{"formula": "amorphous In-Ga-Zn oxide (In:Ga:Zn = 5:1:3)", "case": "8 Ga atoms, defect-free, quenched sample 6", "xc": "DFT (r2SCAN)", "remark": "not checked against measurements; a learned potential made the glass", "SD over atoms of the Ga 1s chemical shift (initial state) [eV]": 0.20, "most negative deviation of the initial-state gallium 1s binding energy from its mean [eV]": -0.26, "maximum ΔEB(Ga 1s) (initial-state, relative to the atoms' mean) [eV]": 0.31}
{"formula": "amorphous gallium-zinc oxide (1:2 Ga:Zn)", "case": "24 Ga atoms, undefected host, quenched structure no. 6", "xc": "DFT (r2SCAN)", "remark": "not checked against measurements; a learned potential made the glass", "SD over atoms of the Ga 1s chemical shift (initial state) [eV]": 0.27, "most negative deviation of the initial-state gallium 1s binding energy from its mean [eV]": -0.77, "maximum ΔEB(Ga 1s) (initial-state, relative to the atoms' mean) [eV]": 0.47}